Simulation summary

## N diffusion along the Σ5 (210)[001] symmetric tilt grain boundary in fcc Au
RPBE results
remark: the same calculation in r2SCAN missed its lab check
energy penalty for substitutional occupancy by N relative to its most stable state there: 0.07 eV
interstitial N energy relative to the most stable N site there: 0.00 eV